First-principles data

We ran r2SCAN meta-GGA on TaNbSi₃C₅ (P3m1, No. 156) (+2% uniaxial strain parallel to [11̄00]) and found that its mean atomic volume is 12.1 Å^3/atom.

We ran MACE-MPA-0 (machine-learned potential) on Fe₃Ir₅ (P2/m, No. 10) and found that its mean atomic volume is 13.7 Å^3/atom.